[PBEsol] Cs6OBr3Cl [R-3c, #167] (remark: doubtful): hole conductivity effective mass (directional harmonic mean) = 7.105 m0
[r²SCAN+D3(BJ)] HfSSe [P21/m, #11], two-dimensional structure, 3-layer stack: hole conductivity effective mass (directional harmonic mean) = 0.227 m0
[PBEsol] Mg4SnGeSi2N8 [P1, #1]: hole conductivity effective mass (directional harmonic mean) = 1.944 m0, ΔE_mix vs. Pc Mg2GeSiN4 and Pc Mg2SnSiN4 = 7.863 meV/atom
[PBE] Cs2NaLiH4O4 [Cm, #8] (remark: doubtful): hole conductivity effective mass (directional harmonic mean) = 2.022 m0
[PBEsol] Fe2SbAsS2 [P21, #4] (remark: doubtful): hole conductivity effective mass (directional harmonic mean) = 1.118 m0
[PBEsol] aluminum antimonide: hole conductivity effective mass (directional harmonic mean) = 0.176 m0 [observed: hole mass = 0.4 m_e]
[PBEsol] LiY3S3Te2 [P-62m, #189]: hole conductivity effective mass (directional harmonic mean) = 0.598 m0, elastic stiffness constant C11 = 48.49 GPa, elastic stiffness constant C12 = 40.84 GPa, elastic stiffness constant C13 = 18.68 GPa, elastic stiffness constant C33 = 46.41 GPa, elastic stiffness constant C44 = -2.36 GPa
[PBE] ordered Hg0.125Zn0.875Se [Pm, #6]: hole conductivity effective mass (directional harmonic mean) = 0.231 m0
[PBEsol] TeSe5 [C2] (remark: doubtful: the gap is so narrow that the bands may be inverted): hole conductivity effective mass (directional harmonic mean) = 0.170 m0
[r²SCAN] Cd2Ti3O8 [R-3m, #166]: hole conductivity effective mass (directional harmonic mean) = 1.973 m0
[r²SCAN] ordered ZnS0.75Se0.25 [Pmm2, #25] (remark: doubtful): hole conductivity effective mass (directional harmonic mean) = 0.384 m0
[PBE] Mg9ZnCd2O12 [C2/m, #12]: hole conductivity effective mass (directional harmonic mean) = 1.030 m0, ΔE_mix vs. R-3m Mg3ZnO4 and R-3m Mg3CdO4 = 10.79 meV/atom